{"formula": "rhombohedral cesium barium rhenium oxide (CsBa2ReO6)", "sg": "R-3", "xc": "r2SCAN", "mean Bader basin volume (Cs) [Å³]": 31.9, "mean Bader basin volume (Ba) [Å³]": 25.8, "mean Bader basin volume (Re) [Å³]": 8.6, "mean Bader basin volume (O) [Å³]": 15.4}